Calculated properties

Q: What does PET-MAD-S 1.6+D3(BJ) (machine-learned potential) give for Ga2 In4 S1 Se5 (P3m1) (uniaxial [1-100] strain of -1.2%)?
A: The volume is 27 Å³ per atom.

Task: estimate the r²SCAN result for Co3 Pd1 Te8 (C2/m) (uniaxial [010] strain of -0.8%).
Answer: lattice constant a 11.17 Å, lattice constant b 7.621 Å, lattice constant c 8.636 Å, density 7.606 g/cm³, mean distance to the nearest neighbour 2.555 Å and shortest distance from Co to its first shell of neighbours 2.534 Å

Task: estimate the r²SCAN result for LiSc4Ir2 (R-3m).
Answer: density 7.106 g/cm³, mean distance to the nearest neighbour 2.746 Å, lattice constant a 4.580 Å, lattice constant c 22.04 Å and mean distance from the Li site to its 14 nearest neighbours 2.989 Å

Q: What does GGA-PBEsol give for Co1 Cu5 (P2/m)?
A: The net magnetic moment is 0.2 μB per atom.